Calculated properties

At the DFT (LDA) level, CdSn3O4 (space group Cm) (remark: doubtful: it includes the strain energy of another functional's geometry) shows an energy of formation of -1.26 eV per atom.
At the PET-MAD-S 1.6 (machine-learned potential) level, Al1 In1 P2 (space group #8) shows an energy of formation of -0.53 eV per atom.
According to SCAN, C8 Nb1 Ta5 V2 (space group #10) (remark: doubtful: it includes the strain energy of another functional's geometry) has an energy of formation of -0.57 eV per atom.
According to DFT-PBEsol, Ge4 Se1 Sn1 Te4 (space group #8) has an energy of formation of -0.16 eV per atom.
According to PET-OMat-S (machine-learned potential), C2 Ta1 V1 (space group #123) has an energy of formation of -0.52 eV per atom.
According to DFT-PBE, Ag2 Au1 Sn1 (space group #225) has an energy of formation of 0.00 eV per atom.
According to PBE+D3, Mg1 Te1 (space group #225) (initialized in the P3121 phase) has an energy of formation of -0.85 eV per atom. Experiment gives Mg1 Te1 (phase not stated) a formation enthalpy of -209.3 kJ/mol (298.15 K).
At the DFT-PBEsol level, In1 Na1 S2 (space group #122) shows an energy of formation of -0.86 eV per atom.
According to PET-OMat-S (machine-learned potential), As1 Bi3 (space group #8) has an energy of formation of 0.02 eV per atom.
According to DFT-PBEsol, O2 Ti1 (space group #194) (remark: doubtful) has an energy of formation of -3.05 eV per atom. In experiments on O2 Ti1 (rutile, P42/mnm), the formation enthalpy is -939.73 kJ/mol (298.15 K).
At the DFT-PBE level, Br3 K1 Na1 (space group #167) shows an energy of formation of -1.23 eV per atom.
At the DFT-PBEsol level, Al1 As4 Ga3 In1 Sb1 (space group #8) shows an energy of formation of -0.24 eV per atom.
According to DFT (LDA), NaLiHg2Te2 (space group P-3m1) (remark: doubtful: it includes the strain energy of another functional's geometry) has an energy of formation of -0.31 eV per atom.
At the DFT-PBE level, La1 O6 Sc2 Y1 (space group #155) shows an energy of formation of -3.49 eV per atom.
According to PET-MAD-S 1.6 (machine-learned potential), Al3N2As (space group P3m1) has an energy of formation of -0.90 eV per atom.
At the PET-OMat-S (machine-learned potential) level, Cd6 S3 Se2 Te1 (space group #8) shows an energy of formation of -0.59 eV per atom.